DFT results

- GeO₄Ti [I4₁/a, #88], neutral point defect Ti(Ge), 24-atom supercell, elemental reference states: LDA (remark: doubtful: it includes the strain energy of another functional's geometry) ΔE_f -4.3 eV